Within r2SCAN ΔSCF on r2SCAN+rVV10 geometries, a surface In atom (bonded to 4 O; 1.2 Å below the adsorbate-free surface's top heavy atom) beside the adsorbed product of the step O-H* + O-ZnEt* → (O)2Zn* + C2H6 (earlier: ZnEt2 binds at O-H and loses Et as C2H6) on amorphous InGaZnO$_{4}$ bearing 6.9 OH groups per square nanometer (adsorbate coverage of 0.86 per nm²) (remark: its lab check passed, but had no case like this; one small patch, and a learned potential made the glass; the surface is metastable, as it has a lower form; its calibration, in a metal, may not carry over; the product may have lower forms) is found to have a core-level In 3d5/2 binding energy (from the vacuum level of the adsorbate-free surface, calibrated to one measured line) of 449.67 eV.